First-principles data

gaseous TaHF⁻, triplet, anion of: fluorohydridotantalum by B2GP-PLYP-D3(BJ)//ωB97X-D3(BJ) (remark: the singlet is spin-contaminated, so the true gap is probably about twice this; spin-contaminated) => electronic energy of the singlet relative to the triplet 0.19 eV
gaseous RhCp, name: (cyclopentadienyl)rhodium by PBE0-D3(BJ)//ωB97X-D3(BJ) (remark: the singlet is spin-contaminated, so the true gap is probably about twice this) => electronic energy of the singlet relative to the triplet 0.27 eV
gaseous SH⁺, triplet, cation of: sulfanyl radical by PBE0-D3(BJ)//ωB97X-D3(BJ) (remark: the singlet is spin-contaminated, so the true gap is probably about twice this) => electronic energy of the singlet relative to the triplet 0.46 eV
gaseous Si(NCO)⁻, triplet, anion of: (isocyanato)silicon by PBE0-D3(BJ)//ωB97X-D3(BJ) (remark: the singlet is spin-contaminated, so the true gap is probably about twice this) => electronic energy of the singlet relative to the triplet 0.20 eV
gaseous Ga(OH2)⁻, triplet, in loosely held pieces, anion of: aquagallium by PBE0-D3(BJ)//ωB97X-D3(BJ) (remark: the singlet is spin-contaminated, so the true gap is probably about twice this) => electronic energy of the singlet relative to the triplet 0.16 eV
gaseous RhCl(NH2)⁺, triplet, cation of: amidochlororhodium by r2SCAN-D4//ωB97X-D3(BJ) (remark: the singlet is spin-contaminated, so the true gap is probably about twice this) => electronic energy of the singlet relative to the triplet 0.13 eV
gaseous TiEtCl, name: chloro(ethyl)titanium by PBE0-D3(BJ)//ωB97X-D3(BJ) (remark: the singlet is spin-contaminated, so the true gap is probably about twice this) => electronic energy of the singlet relative to the triplet 0.37 eV
gaseous ZrCpMe, name: (cyclopentadienyl)(methyl)zirconium by PBE0-D3(BJ)//ωB97X-D3(BJ) (remark: the singlet is spin-contaminated, so the true gap is probably about twice this) => electronic energy of the singlet relative to the triplet 0.15 eV
gaseous V(NMe2)4⁻, triplet, anion of: tetrakis(dimethylamido)vanadium by r2SCAN-D4//ωB97X-D3(BJ) (remark: the singlet is spin-contaminated, so the true gap is probably about twice this) => electronic energy of the singlet relative to the triplet 0.52 eV
gaseous MoH(CO)2⁺, triplet, cation of: dicarbonylhydridomolybdenum by r2SCAN-D4//ωB97X-D3(BJ) (remark: the singlet is spin-contaminated, so the true gap is probably about twice this; a ground state's spin is unsure) => electronic energy of the singlet relative to the triplet 0.31 eV
gaseous ZrF(NMe2), name: (dimethylamido)fluorozirconium by r2SCAN-D4//ωB97X-D3(BJ) (remark: the singlet is spin-contaminated, so the true gap may differ much; a ground state's spin is unsure) => electronic energy of the singlet relative to the triplet 0.09 eV
gaseous NiCl2(SMe2), name: dichloro(dimethyl sulfide)nickel by ωB97M-V//ωB97X-D3(BJ) (remark: the singlet is spin-contaminated, so the true gap may differ much) => electronic energy of the singlet relative to the triplet 0.46 eV
gaseous As(OEt), name: ethoxoarsenic by ωB97M-V//ωB97X-D3(BJ) (remark: the singlet is spin-contaminated, so the true gap is probably about twice this) => electronic energy of the singlet relative to the triplet 0.27 eV
gaseous ZrBr2, name: zirconium dibromide by r2SCAN-D4//ωB97X-D3(BJ) (remark: the singlet is spin-contaminated, so the true gap is probably about twice this) => electronic energy of the singlet relative to the triplet 0.17 eV
gaseous Pb(OH)⁻, triplet, anion of: hydroxolead by B2GP-PLYP-D3(BJ)//ωB97X-D3(BJ) (remark: the singlet is spin-contaminated, so the true gap is probably about twice this) => electronic energy of the singlet relative to the triplet 0.20 eV
gaseous RhF5, name: rhodium pentafluoride by ωB97M-V//ωB97X-D3(BJ) (remark: the singlet is spin-contaminated, so the true gap is probably about twice this) => electronic energy of the singlet relative to the triplet 0.26 eV
gaseous RhOBr2⁻, triplet, anion of: dibromooxorhodium by ωB97M-V//ωB97X-D3(BJ) (remark: the singlet is spin-contaminated, so the true gap is probably about twice this) => electronic energy of the singlet relative to the triplet 0.25 eV
gaseous NCl2⁻, triplet, in loosely held pieces, anion of: nitrogen dichloride by ωB97M-V//ωB97X-D3(BJ) => electronic energy of the singlet relative to the triplet 0.24 eV
gaseous GeF⁻, triplet, anion of: fluorogermylidyne radical by PBE0-D3(BJ)//ωB97X-D3(BJ) (remark: the singlet is spin-contaminated, so the true gap is probably about twice this) => electronic energy of the singlet relative to the triplet 0.23 eV
gaseous Zr(NH2)⁺, triplet, cation of: amidozirconium by ωB97M-V//ωB97X-D3(BJ) (remark: the singlet is spin-contaminated, so the true gap is probably about twice this) => electronic energy of the singlet relative to the triplet 0.21 eV
gaseous BiF2⁻, triplet, anion of: bismuth difluoride by ωB97M-V//ωB97X-D3(BJ) (remark: a ground state's spin is unsure) => electronic energy of the singlet relative to the triplet -0.04 eV
gaseous TiCpBr2⁻, triplet, anion of: dibromo(cyclopentadienyl)titanium by PBE0-D3(BJ)//ωB97X-D3(BJ) (remark: the singlet is spin-contaminated, so the true gap is probably about twice this) => electronic energy of the singlet relative to the triplet 0.31 eV
gaseous Ir(O2CH)2⁺, triplet, cation of: bis(formato)iridium by PBE0-D3(BJ)//ωB97X-D3(BJ) (remark: the singlet is spin-contaminated, so the true gap is probably about twice this) => electronic energy of the singlet relative to the triplet 0.25 eV
gaseous MoO(NH2)⁻, triplet, anion of: amidooxomolybdenum by ωB97M-V//ωB97X-D3(BJ) (remark: the singlet is spin-contaminated, so the true gap is probably about twice this) => electronic energy of the singlet relative to the triplet 0.38 eV